[DFT-HSE06] tetragonal LuSb₂O₄Cl (space group P4/mmm): calculated energy band gap = 1.69 eV
[DFT-r2SCAN] trigonal Pd₃SnSSe₄ (space group P3m1): calculated energy band gap = 0.00 eV
[HSE03+SOC] tetragonal Sc₃HfZn₄ (space group P4/mmm): calculated energy band gap = 0.00 eV
[DFT (LDA)] C6H10Cl4N4Pd (space group P-1), on the lattice of C6H10Cl4N4Ni: calculated energy band gap = 1.71 eV